According to HSE06 ΔSCF on r2SCAN+rVV10 geometries, a surface Ga atom (bonded to 4 O, and to O of the adsorbate; 2.4 Å below the adsorbate-free surface's top heavy atom) beside reacted hexafluoroacetylacetone (enol) (split into C5HF6O2 (on Ga) and H (on O)) on amorphous InGaZnO4 with a surface OH density of 6.9 nm⁻² (coverage 0.86 per nm²) (remark: its lab check passed, but had no case like this; one small patch, and a learned potential made the glass; the surface is metastable, as it has a lower form; its calibration, in a metal, may not carry over; other products may be lower) has a core-level Ga 2p3/2 binding energy (from the vacuum level of the adsorbate-free surface, calibrated to one measured line) of 1122.52 eV.